1. single Al adatom on Al(111) with 25% of the surface-layer atoms replaced by Mn: GGA-PBEsol (remark: the same calculation in r2SCAN+rVV10 missed its lab check on metal adatoms; the adatom is metastable, as it's lower once it enters or rearranges the surface; the adatom is partly embedded, or the surface buckles under it; the added element's arrangement is assumed) adsorption energy from the free atom (negative if bound) -3.789 eV
2. individual Zr atom on the (111) surface of Ag: RPBE (remark: the same calculation in r2SCAN+rVV10 missed its lab check on metal adatoms) adsorption energy from the free atom (negative if bound) -2.492 eV